crystal & symmetry & theory & result \\
\hline
CaMnIn$_4$O$_8$ & R3m & r2SCAN+U & resistivity times mean free path along worst axis 508 ×10⁻¹⁶ Ω m² \\
Ca$_2$ScZrAs$_4$ & P2/m & DFT (r2SCAN) & resistivity times mean free path along worst axis 52.7 ×10⁻¹⁶ Ω m² \\
Ca$_2$Pt$_6$GeAs & Pmmn & DFT (r2SCAN) & resistivity times mean free path along worst axis 22.3 ×10⁻¹⁶ Ω m² \\
Hf3Ge2P & Immm & DFT (r2SCAN) & resistivity times mean free path along worst axis 20.9 ×10⁻¹⁶ Ω m² \\
La$_6$C$_3$F$_2$ & C2/m & DFT (r2SCAN) & resistivity times mean free path along worst axis 33.2 ×10⁻¹⁶ Ω m²; spin polarisation of current -5 % \\
CaY$_2$Sn$_9$ & P4/mmm & DFT (r2SCAN) & resistivity times mean free path along worst axis 12.1 ×10⁻¹⁶ Ω m² \\
Mg5InGa & P4/mmm & DFT (r2SCAN) & resistivity times mean free path along worst axis 14.4 ×10⁻¹⁶ Ω m² \\
MgCu$_4$As$_2$ & P4$_2$/mnm & DFT (r2SCAN) & resistivity times mean free path along worst axis 46.9 ×10⁻¹⁶ Ω m² \\
SrNiZn$_3$ & Cmcm & DFT (r2SCAN) & resistivity times mean free path along worst axis 22.5 ×10⁻¹⁶ Ω m² \\
La$_3$Zr & I4/mmm & DFT (r2SCAN) & resistivity times mean free path along worst axis 12.9 ×10⁻¹⁶ Ω m² \\
Ba2PtAu3Sn4 & P-4m2 & DFT (r2SCAN) & resistivity times mean free path along worst axis 38.5 ×10⁻¹⁶ Ω m² \\
Sc$_6$P$_3$Se$_2$S & C2/m & DFT (r2SCAN) & resistivity times mean free path along worst axis 24.0 ×10⁻¹⁶ Ω m² \\
NpZn$_3$P$_3$ & P6$_3$/mmc & DFT (r2SCAN) & resistivity times mean free path along worst axis 934 ×10⁻¹⁶ Ω m²; spin polarisation of current 100 % \\
ZnInSn$_2$ & P4/mmm & DFT (r2SCAN) & resistivity times mean free path along worst axis 9.86 ×10⁻¹⁶ Ω m² \\
Zr$_6$NiP$_2$ & P-62m & DFT (r2SCAN) & resistivity times mean free path along worst axis 30.9 ×10⁻¹⁶ Ω m² \\
InF & P4/nmm & r2SCAN+rVV10 & resistivity times mean free path along worst axis 82.4 ×10⁻¹⁶ Ω m² \\
Y$_5$SbSe$_5$ & C2/m & r2SCAN+rVV10 & resistivity times mean free path along worst axis 33.6 ×10⁻¹⁶ Ω m² \\
Zr5Te & C2/m & DFT (r2SCAN) & resistivity times mean free path along worst axis 18.8 ×10⁻¹⁶ Ω m² \\
MgFe3B4 & Cmcm & DFT (r2SCAN) & resistivity times mean free path along worst axis 41.4 ×10⁻¹⁶ Ω m²; spin polarisation of current -26 % \\
SrAg$_4$As$_2$ & R-3m & DFT (r2SCAN) & resistivity times mean free path along worst axis 143 ×10⁻¹⁶ Ω m² \\
CoNi5Ga2 & Pbam & DFT (r2SCAN) & resistivity times mean free path along worst axis 18.0 ×10⁻¹⁶ Ω m²; spin polarisation of current 26 % \\
Ag$_2$Ga$_3$Al$_6$ & R-3m & DFT (r2SCAN) & resistivity times mean free path along worst axis 12.6 ×10⁻¹⁶ Ω m² \\
AgAu6Sn & Amm2 & DFT (r2SCAN) & resistivity times mean free path along worst axis 13.0 ×10⁻¹⁶ Ω m² \\
YZn$_4$ & I4/mmm & DFT (r2SCAN) & resistivity times mean free path along worst axis 10.4 ×10⁻¹⁶ Ω m² \\
In$_2$GaSn$_3$ & Cmmm & DFT (r2SCAN) & resistivity times mean free path along worst axis 11.0 ×10⁻¹⁶ Ω m² \\
YMg4Zn & Pmma & DFT (r2SCAN) & resistivity times mean free path along worst axis 27.0 ×10⁻¹⁶ Ω m² \\
La2ZnN2 & I4/mmm & DFT (r2SCAN) & resistivity times mean free path along worst axis 22.3 ×10⁻¹⁶ Ω m² \\
LaMg$_9$Rh$_3$ & C2/m & DFT (r2SCAN) & resistivity times mean free path along worst axis 24.7 ×10⁻¹⁶ Ω m² \\
CoAlAm$_3$S$_7$ & P6$_3$ & DFT (r2SCAN) & resistivity times mean free path along worst axis 140 ×10⁻¹⁶ Ω m²; spin polarisation of current 100 % \\
Ba$_2$CoCuN & P4/mmm & DFT (r2SCAN) & resistivity times mean free path along worst axis 29.1 ×10⁻¹⁶ Ω m² \\
ScPd$_6$Pt & P4/mmm & DFT (r2SCAN) & resistivity times mean free path along worst axis 12.2 ×10⁻¹⁶ Ω m² \\
Ca$_2$RhZn & Amm2 & DFT (r2SCAN) & resistivity times mean free path along worst axis 31.8 ×10⁻¹⁶ Ω m² \\